Computed values

crystal & symmetry & case & theory & remark & theoretical bandgap [eV] & experiment \\
\hline
NaCl-type CdSe & - & under uniaxial strain of +0.75% in the [001] direction & MS2 & - & 0.00 & unstrained CdSe (P63mc): band gap = 1.7 eV (300 K) \\
InAl$_{5}$P$_{2}$As$_{4}$ & P3m1, #156 & at a pressure of 2 GPa & DD-RSH-CAM & - & 1.32 & - \\
ZrMo2O8 & P-3m1 & at 4.5 GPa & LDA & - & 2.91 & - \\
Co5Ga4Al & P4/mmm & -0.75% uniaxial strain along [110] & HSE12s+SOC & - & 0.00 & - \\
zircon-type ErPO$_{4}$ & - & - & HSE06 & doubtful: the run may have ended in a false, metastable or unconverged electronic or spin state & 0.00 & - \\
h-W$_{2}$N$_{3}$ & - & at a pressure of 4.5 GPa & HSE03 & - & 0.00 & - \\
CH$_{3}$Cl & Cmc2$_{1}$, #36 & at a pressure of 1.5 GPa & r²SCAN0 & - & 8.31 & - \\
C$_{3}$H$_{9}$Br$_{2}$IS & C2/c, #15 & - & DD-RSH-CAM & - & 5.34 & - \\
RuPt$_{2}$AgCu$_{4}$ & R$\bar{3}$m, #166 & +1.5% (11$\bar{2}$0) biaxial strain & PBEsol & - & 0.00 & - \\
Sr$_{2}$CuPd$_{3}$P$_{4}$ & P$\bar{4}$m2, #115 & -3% (001) biaxial strain & r2SCAN & - & 0.00 & - \\
Th3P4-type Zr$_{3}$N$_{4}$ & - & - & SCAN & - & 1.00 & band gap = 1.6 eV (cubic Th3P4 type, direct; spectroscopy combined with theory, soft X-ray spectroscopy) \\
PF$_{3}$ & Ama2, #40 & at a pressure of 2 GPa & SG4 & - & 5.74 & - \\
AgY$_{3}$As$_{2}$Te$_{2}$ & P$\bar{4}$m2, #115 & - & LC-ωPBE & - & 6.05 & - \\
Na$_{2}$MnSnS$_{4}$ & I$\bar{4}$, #82 & - & DD-PBE0 & - & 2.77 & NaSn0.5Mn0.5S2 (alloy, trigonal, R-3m): band gap = 0.7 eV \\
potassium sodium lanthanum fluoride K2NaLaF6 & I4/m, No. 87 & - & HSE06 & - & 8.27 & - \\
HfNi$_{4}$Hg & F$\bar{4}$3m, #216 & - & HSE06 & - & 0.00 & - \\
Y$_{5}$Ti$_{3}$N$_{8}$ & R$\bar{3}$m, #166 & under uniaxial strain of +0.8% in the [1$\bar{1}$00] direction & HISS & - & 0.00 & - \\
Zr$_{4}$NiGaN$_{2}$ & P$\bar{6}$m2, #187 & constrained to the Ti$_{4}$NiGaN$_{2}$ lattice & BEEF-vdW & - & 0.00 & - \\
HfTi3C3Si & R3m & - & PBEsol+DMFT & - & 0.00 & - \\
InAlS$_{3}$ & R3c, #161 & - & HSE06@PBE & - & 2.63 & - \\
C$_{46}$H$_{26}$Br$_{6}$N$_{8}$O$_{12}$ & P$\bar{1}$, #2 & - & SOGGA & - & 1.29 & - \\
W$_{6}$Ru$_{7}$ & R$\bar{3}$m, #166 & - & r2SCAN & - & 0.00 & - \\
SiCl$_{3}$ & R$\bar{3}$, #148 & at a pressure of 1 GPa & HSE06+D3 & - & 6.27 & - \\
C$_{6}$H$_{12}$Se$_{2}$ & P$\bar{1}$, #2 & at a pressure of 0.5 GPa & M08-HX & - & 5.07 & - \\
YHfN$_{2}$ & R$\bar{3}$m, #166 & - & HSE06 & - & 0.00 & - \\
AgTeS$_{2}$ & Pmn2$_{1}$, #31 & at a pressure of 3 GPa & r2SCAN & - & 0.00 & - \\
K2SnCl4I2 & I4/mmm & on the lattice of Rb2SnCl4I2 & evGW0@r²SCAN & - & 4.01 & - \\
IrSnTe$_{4}$ & C2/m, #12 & - & HSE06 & - & 0.00 & - \\
Fe$_{5}$Ge & P$\bar{3}$m1, #164 & -1% (11$\bar{2}$0) biaxial strain & PBEsol+DMFT & - & 0.00 & - \\
SrSnO3 & Imma & +2.4% uniaxial strain along [010] & evGW0@r²SCAN & - & 3.82 & unstrained SrSnO3 (orthorhombic perovskite, Pnma): band gap = 4.27 eV (indirect) \\
In3Al2PSb4 & C2 & -1.5% biaxial strain in the (001) plane & r²SCAN50 & - & 3.26 & - \\
Y$_{3}$PtAg$_{2}$ & P4/mmm, #123 & - & AM05 & - & 0.00 & - \\